With r2SCAN, we obtain for PdBaGe2 (11-20) (R-3m, #166) (t_film = 12.8 Å) an electron work function of 3.29 eV. With HSE06, we obtain for Fe substituting for Mn in KMnF3 (Pnma) (1 in 8) (remark: not the ground state) a calculated largest energy gap near the Fermi level of 3.490 eV, a calculated ε(lowest unoccupied) − ε(highest occupied) of 3.490 eV, a total spin moment ms of the cell of 39 μ_B and a largest local magnetic moment (spin contribution) of 4.466 μ_B.